Simulation summary

Task: estimate the r2SCAN meta-GGA result for an H atom (of a hydroxyl; nearest O at 0.984 and 1.78 Å; its O has Ga at 1.90 Å (which has 4 O), In at 2.61 Å (6 O)) at interstitial H (charge +1; as a hydroxyl; nearest metals Ga at 2.4 Å, In at 2.6 Å, In at 2.7 Å, In at 2.8 Å and In at 3.1 Å) in amorphous mixed oxide of indium, gallium and zinc in the atomic proportions 2:1:3 (remark: such values missed their lab check, which had only other elements; a learned potential made the glass).
Answer: ²H quadrupole coupling C_Q (eQV_zz/h) 0.231 MHz and asymmetry parameter of the nuclear quadrupole interaction 0.08

Q: What does CCSD(T)//PBE0-D3(BJ) give for the gas-phase reaction AlH2(NiPr2) → AlH + HNiPr2 (remark: not checked against measurements)?
A: The HTS − H_reactants at 298 K, single step is 264.9 kJ mol⁻¹.

Task: estimate the transition-state theory on r2SCAN+rVV10 result for a single Sb adatom at a densely packed step edge of Mo(110) (remark: this method missed its lab check on barriers; the slab's magnetism may be an artefact; the prefactor is assumed, and may be tenfold off).
Answer: interlayer mass-transport rate per path, exchange mechanism, downward, at 25 °C 5.8e-06 s⁻¹, interlayer mass-transport rate per path, exchange mechanism, downward, at 100 °C 0.019 s⁻¹, interlayer mass-transport rate per path, exchange mechanism, downward, at 250 °C 200 s⁻¹ and interlayer mass-transport rate per path, exchange mechanism, downward, at 400 °C 33000 s⁻¹

Q: What does r2SCAN-D4//PBE0-D3(BJ) give for the gas-phase reaction GeH4 + H2S → GeH3(SH) + H2 (remark: not checked against measurements; the barrier from the reactants' complex may be much higher)?
A: The ΔH^‡ at 298 K for one step, referenced to isolated reactants is 200.2 kJ mol⁻¹.

Q: What does r2SCAN meta-GGA give for wurtzite ZnO alloyed with Na and B at 4.17% and 4.17% of the cation sites, respectively (stress-free, one quasi-random Zn44Na2B2O48 cell) (remark: not checked against measurements)?
A: The longitudinal wave velocity along the c axis at constant electric displacement is 6.51 km s⁻¹.

Task: estimate the RPBE//r2SCAN+rVV10 result for the reaction GeH2(g) + Cl* → GeH2Cl* (insertion in a surface bond) at a surface Ge atom on Cl-covered Ge(111) (1.25 nm² cell) (remark: not checked against measurements; other bonds change too).
Answer: reactant adsorption energy (negative if bound) -0.20 eV and product energy referenced to the separated reactants -1.57 eV

Q: What does rev-vdW-DF2//r2SCAN+rVV10 give for the reaction Mo(PhEt)2 → C16H19Mo* + H* (by C-H scission; Mo(PhEt)2 = bis(ethylbenzene)molybdenum) on bare Ru(0001) (1.01 nm² cell) (remark: r2SCAN+rVV10 missed its lab check on barriers; a structure isn't fully relaxed; crowded by its periodic images)?
A: The transition-state energy referenced to the reactants at infinite separation is -2.47 eV.

Task: estimate the r2SCAN+rVV10 result for the etch step (*Si)SiH3 + HF(g) → *SiH + SiH3F(g) (HF breaking the last Si-Si back bond) on Si(111) with every top Si atom bearing a single H (1.15 nm² cell).
Answer: length of the newly formed Si-H bond in the product 1.50 Å

Q: What does optB88-vdW//rev-vdW-DF2 give for ZrI3 (space group P63/mcm) (remark: not checked against measurements; has imaginary modes)?
A: The Gibbs free energy of formation at 200 °C from solid Zr and I2 gas at 1 bar (harmonic approximation) is -1.038 eV atom⁻¹, the Gibbs free energy of formation at 300 °C from solid Zr and I2 gas at 1 bar (harmonic approximation) is -0.980 eV atom⁻¹ and the Gibbs free energy of formation at 400 °C from solid Zr and I2 gas at 1 bar (harmonic approximation) is -0.923 eV atom⁻¹.

Q: What does r2SCAN-D4//ωB97X-D3(BJ) give for the gas-phase dissociative ionization e⁻ + Ni(CO)2(NCMe) → Ni(CO)(NCMe) + CO⁺ + 2 e⁻ (NCMe: acetonitrile) (remark: not checked against measurements)?
A: The minimum energy thermochemically required for the reaction at 0 K is 15.43 eV.

Task: estimate the BEEF-vdW on rescaled rev-vdW-DF2 geometries result for the Ta_Rh defect 5.2 Å below the Rh(110) surface (remark: the same calculation in rev-vdW-DF2 missed its lab check on pure metals).
Answer: substitution energy of Ta for Rh relative to bulk Ta and bulk Rh -2.13 eV

Q: What does ωB97M-V//r2SCAN+rVV10 give for YCp3 adsorbed on α-cristobalite SiO2(101) with 4.9 single silanols per nm² (coverage 0.61 per nm², intact) (remark: the same calculation in r2SCAN+rVV10 missed its lab check)?
A: The E_ads (negative for stable adsorption) is -1.53 eV.